crystal; symmetry; case; method; remark; result
tetragonal La₂Sb; I4/mmm; -; LDA; -; density of electronic states g(E) within roughly 0.2 eV on either side of the Fermi level 1.399 states/eV per atom
orthorhombic HfO₄Si; Ima2; +1% uniaxial strain parallel to [100]; PBE; doubtful; hole conductivity effective mass (directional harmonic mean) 2.362 m₀